DFT results

| formula | symmetry | functional | total magnetic moment per atom [μB per atom] |
|---|---|---|---|
| Mn3Sr7F20 | R-3m | r2SCAN+U | 0.0 |
| LiAsO3 | C2/c | HSE06 | 0.0 |